First-principles data

Formula & Symmetry & Case & experiment & Theory & Remark & Result \\
\hline
InGa$_{2}$P$_{3}$ & #12 & (100) facet, 6.0 Å thick film & - & DFT-HSE06 & - & VBM depth below vacuum 4.99 eV \\
Ba2LuBiO6 & C2/m & neutral O vacancy (4-fold site), 30-atom cell, from the pure elements & - & SevenNet-0 (machine-learned potential) & - & defect formation enthalpy ΔH$_{f}$ 2.31 eV \\
Ti$_{11}$PdIr$_{4}$ & #5 & middle pair & - & PET-OMAD-S (machine-learned potential) & - & energy of the pair relative to the two isolated defects 0.125 eV \\
Ga$_{6}$AlAs$_{7}$ & #146 & Vac$_{\mathrm{As}}^{0}$ (site 3 of 3), 42-atom host supercell & - & DFT-HSE06 & doubtful & theoretical max. energy gap near E$_{F}$ 0.656 eV; cell spin magnetic moment 0.500 μB; maximum spin magnetic moment on a single atom 0.071 μB \\
PdSnSe$_{3}$ & #11 & nanosheet, 2-layer stack & - & r2SCAN+D3(BJ)-ATM & - & cleavage energy E$_{cl}$ 0.31 J m-2 \\
K$_{2}$S$_{2}$O$_{5}$ & #11 & - & formation enthalpy = -362.6 kcal/mol (298 K) & DFT-HSE06 & - & ΔH$_{f}$ -1.61 eV/atom \\
ZrTiSe$_{4}$ & #10 & - & - & OFR2 & - & electronic DOS in a window of about ±0.4 eV centered on the Fermi energy 0.219 states/eV per atom \\
chalcopyrite silver aluminum ditelluride & - & - & - & DFT-PBEsol & - & B$_{0}$ 51 GPa \\
InSnSb & R3m & - & - & DFT (LDA) & - & electronic DOS in a window of about ±0.2 eV centered on the Fermi energy 0.440 states/eV per atom \\
YCuO3 & Pnma & neutral O interstitial, 40-atom cell, from the pure elements & - & DFT-PBEsol & - & defect formation enthalpy ΔH$_{f}$ 1.56 eV \\
Pd$_{3}$In$_{7}$ & #229 & Na$_{\mathrm{In}}$ (7-fold site), site fraction 1/28 & - & DFT-r2SCAN & doubtful & electronic DOS in a window of about ±0.4 eV centered on the Fermi energy 0.254 states/eV per atom \\
Fr$_{4}$TiSe$_{4}$ & #121 & Vac$_{\mathrm{Ti}}^{0}$, 36-atom host supercell & - & DFT-r2SCAN & doubtful & maximum spin magnetic moment on a single atom 0.845 μB \\
Sb2S2Te & R-3m & - & - & LDA (VWN) & - & hole effective mass (harmonic mean over directions) 0.573 m_0 \\
La$_{6}$Sb$_{2}$AsTe$_{3}$ & #2 & Vac$_{\mathrm{Te}}^{0}$ (site 2 of 2), 36-atom host supercell & - & HSEsol & - & electronic DOS in a window of about ±0.4 eV centered on the Fermi energy 0.386 states/eV per atom \\
Cd3Sn2PbAs3Sb3 & Cm & - & - & DFT-HSE06 & - & theoretical E$_{gap}$ 0.00 eV \\
CrMo$_{3}$C$_{2}$N$_{2}$ & #156 & (11$\bar{2}$0) facet, 4.2 Å thick film & - & DFT-HSE06 & - & electronic DOS in a window of about ±0.2 eV centered on the Fermi energy 0.434 states/eV per atom \\
La$_{2}$Pd$_{4}$GaAl$_{3}$ & #21 & Hf$_{\mathrm{La}}$, site fraction 1/6 & - & DFT-r2SCAN & - & ΔE$_{sub}$ 1.77 eV \\
V$_{3}$Au$_{2}$ & #139 & neutral antisite vanadium on the Au sublattice, Au-rich limit, 25-atom supercell & - & rVV10 & - & defect formation enthalpy ΔH$_{f}$ 0.84 eV \\
Ca$_{2}$Ir$_{4}$CuGe$_{3}$ & #21 & Al$_{\mathrm{Ge}}$ (4-fold site), site fraction 1/9 & - & mBEEF & - & electronic DOS in a window of about ±0.4 eV centered on the Fermi energy 0.372 states/eV per atom \\
Mg2CdSe2Te & Cm & Zn substituting for Cd, 1 in 6 & - & DFT-HSE06 & doubtful: it includes the strain energy of another functional's geometry & ΔE$_{sub}$ -0.04 eV \\
RbAuCdS$_{2}$ & #54 & (001) facet, 10.4 Å thick film & - & vdW-DF3-opt1 & - & theoretical direct band gap 0.650 eV \\
YTlSeTe & P-6m2 & (11-20) surface, 10.5 Å film & - & DFT-PBEsol & - & VBM depth below vacuum 4.33 eV \\
V3Mo2 & R-3m & - & - & DFT (LDA) & doubtful: it includes the strain energy of another functional's geometry & ΔH$_{f}$ -0.11 eV/atom \\
Ba$_{3}$In$_{2}$Ge$_{4}$ & #12 & - & - & DFT-HSE06 & - & theoretical E$_{gap}$ 0.00 eV \\
Co$_{3}$NiSiGe & #31 & Vac$_{\mathrm{Si}}^{0}$, 24-atom host supercell & - & PBEsol+DMFT & - & highest long-lived on-site d-electron moment in the paramagnetic (PM) phase 0.664 μB; largest instantaneous d-shell moment m$_{inst}$ 1.545 μB \\
Li$_{3}$LuBr$_{6}$ & #5 & Vac$_{\mathrm{Lu}}^{0}$, 50-atom host supercell & - & HISS & - & theoretical max. energy gap near E$_{F}$ 3.552 eV; theoretical energy of the lowest unoccupied state relative to the highest occupied state 0.117 eV; cell spin magnetic moment 1 μB; maximum spin magnetic moment on a single atom 0.201 μB \\
RhPdCuAl & #216 & Pd$_{\mathrm{Cu}}^{0}$, 32-atom cell, chemical potentials of the pure elements & - & N12 & - & defect formation enthalpy ΔH$_{f}$ 0.64 eV \\
Ca2PdZn4Si3 & P-4m2 & Al substituting for Zn (site 1 of 3), 1 in 12 & - & DFT-HSE06 & - & electronic DOS in a window of about ±0.4 eV centered on the Fermi energy 0.244 states/eV per atom \\
Nb$_{2}$Pt$_{9}$Au & #123 & Au$_{\mathrm{Nb}}^{0}$, 24-atom host supercell & - & DFT-r2SCAN & - & electronic DOS in a window of about ±0.4 eV centered on the Fermi energy 0.748 states/eV per atom \\
LuAuSi & #187 & - & - & DFT-PBEsol & - & electronic DOS in a window of about ±0.2 eV centered on the Fermi energy 0.221 states/eV per atom \\
Cu$_{2}$HfSe$_{2}$S & #11 & - & - & B1WC & - & median photon energy of the optical transitions 4.659 eV \\
Cr$_{2}$Pt$_{6}$B & #225 & (111) facet, 18.4 Å thick film & - & PBEsol+DMFT & - & highest long-lived on-site d-electron moment in the paramagnetic (PM) phase 4.313 μB; largest instantaneous d-shell moment m$_{inst}$ 4.406 μB \\